First-principles data

PBEsol gives CrNb3C2 (Cm, #8) (using the Nb3WC2 cell parameters) a mean distance to the nearest neighbour of 2.100 Å and a mean distance from the Cr site to its 3 nearest neighbours of 2.026 Å.
PW91 gives Ga2LiNaTe4 (P-42c, #112) a hole mass (harmonic mean over directions) of 0.408 m_e.
In the lab, Cr3Si (Pm-3n) shows a band gap of 0 eV (A15, metallic, no gap). LDA (VWN) gives Cr3Si (Pm-3n) a computed band gap of 0.00 eV.
MACE-MPA-0 (machine-learned potential) gives dinickel germanide (P6_3/mmc, #194) a volume of 11.9 Å³/atom.
PBE predicts that MnPbPAs (P3m1, #156) has a density of states within about 0.2 eV of the Fermi level of 0.566 states/eV per atom and a mean Fermi velocity of 4.417 10⁵ m/s.
MACE-MPA-0 (machine-learned potential) gives W2Mo2GeSi7 (Pm) (remark: without LO-TO splitting) a top optical phonon of 391 cm-1.
PET-OMat-S (machine-learned potential) predicts that Co3CdO4 (P3m1, #156) (remark: not the ground state) has a lowest optical phonon at the zone centre (negative if imaginary) of 41.80 cm⁻¹.
rev-vdW-DF2 predicts that MoWTe4 (P3m1, #156) has a volume of 25.4 Å³/atom.
PBEsol predicts that Ge2Si (C2/m, #12) (+0.5% equibiaxial strain in (001)) has a lowest optical phonon at the zone centre (negative if imaginary) of 82.83 cm⁻¹.
PBE gives Ba2CrNiO6 (P4/mmm) a density of states within about 0.2 eV of the Fermi level of 0.603 states/eV per atom, a spin polarisation near the Fermi level of -17.55 % and a largest spin moment on one atom of 0.733 μB.
PBEsol gives Al5CuW2 (P4/mmm, #123) a density of states within about 0.2 eV of the Fermi level of 0.125 states/eV per atom.
PET-OMAD-S (machine-learned potential) gives Mo2HfSi6 (C222, #21) an energy of formation of -0.55 eV/atom.
PBE predicts that Mo3RuNi2Si3 (P3m1) has an energy of formation of -0.05 eV/atom.
PBE+D2 predicts that InOBr (Pmmn) (+4.5% uniaxial strain along [010]) has an energy relative to the unstrained cell of 9.887 meV/atom and a uniaxial stress, positive in tension of 3.309 GPa.
PBEsol predicts that Ni4CoSi10 (R-3m, #166) has a volume of 12.9 Å³/atom.
PBE gives GaInPAs (R3m, #160) (remark: doubtful: it includes the strain energy of another functional's geometry) an energy of formation of -0.29 eV/atom.